Q: What does transition-state theory on optB88-vdW//r²SCAN+rVV10 (no better than guessing on published processes) give for the initial uptake of tetrakis(dimethylamido)hafnium after the inhibitor methoxytrimethylsilane (100 Pa; a full layer wherever it stays) on clean Ru(0001) compared with amorphous HfO2 with an OH density of 6.7 nm⁻² (precursor at 10 Pa) (remark: r2SCAN+rVV10 missed its lab check on sticking probabilities; first steps on ideal surfaces, not a film's selectivity; one patch of a glass that a learned potential made; the limits are for a further step that takes 1 s or no time; this approach missed its lab check on selectivity; uptake on HfO2 is rough; uptake on Ru(0001) is rough)?
A: The lower bound on log10(r_uptake on Ru(0001) / r_uptake on HfO2) at 150 °C is -9.6, the lower bound on log10(r_uptake on Ru(0001) / r_uptake on HfO2) at 250 °C is -7.7, the upper limit of log10 of the uptake rate on Ru(0001) over that on HfO2 at 150 °C is 3.3 and the upper limit of log10 of the uptake rate on Ru(0001) over that on HfO2 at 250 °C is 2.6.